DFT results

Mn-Co-Ga compound Mn4Co5Ga [P4/mmm], (001) surface plane by r2SCAN meta-GGA → adsorption energy of whole H2O in r2SCAN -0.29 eV
HfTiB4 [P6/mmm], (0001) surface by r2SCAN meta-GGA → adsorption energy of whole H2O in r2SCAN -0.72 eV
Nd-Hg compound Nd2Hg7 [P-3m1], (0001) surface plane by r2SCAN meta-GGA → adsorption energy of whole H2O in r2SCAN -0.39 eV
Hf5NSi3 (11-22) surface [P6_3/mcm] by r2SCAN meta-GGA → adsorption energy of whole H2O in r2SCAN -1.05 eV